Computed values

compound  symmetry  method  formation energy [eV per atom]
Ca₂TaN₃ (calcium tantalum nitride)  C2/c, no. 15  r2SCAN  -1.40
Ge₆Si₆PS₂₆  P1, no. 1  r2SCANh  -0.53